compound	space group	functional	result
AlCo6Ti	Fm-3m	DFT (r2SCAN)	density 7.72 g/cm³; energy above competing phases 166 meV/atom; cohesive energy 4.72 eV/atom; states at Fermi level 0.55 per eV per atom
NiCu8Ca7O16	Fmm2	hybrid DFT (HSE06)	density 4.79 g/cm³; energy above competing phases 53 meV/atom
CuAu-I ordered In0.5Ga0.5As	-	r²SCAN+rVV10	density 5.51 g/cm³; energy above competing phases 23 meV/atom; cohesive energy 3.33 eV/atom
ordered Hf0.5Ti0.5N	P6_3/mmc	DFT (r2SCAN)	density 9.88 g/cm³; energy above competing phases 51 meV/atom; cohesive energy 7.03 eV/atom; states at Fermi level 0.03 per eV per atom
NiNa2N	P-3m1	DFT (r2SCAN)	density 3.20 g/cm³; energy above competing phases 19 meV/atom; cohesive energy 3.06 eV/atom; states at Fermi level 0.26 per eV per atom
GaV8Si7As8	P-4m2	DFT (r2SCAN)	density 6.14 g/cm³; energy above competing phases 65 meV/atom; cohesive energy 4.42 eV/atom; states at Fermi level 0.29 per eV per atom
Pt2CuO6	Pnnm	DFT (r2SCAN)	density 9.76 g/cm³; energy above competing phases 21 meV/atom; cohesive energy 4.16 eV/atom; states at Fermi level 0.28 per eV per atom
kyanite-type Al2GeO5	P-1	DFT (r2SCAN)	density 4.43 g/cm³; energy above competing phases -7 meV/atom; cohesive energy 5.90 eV/atom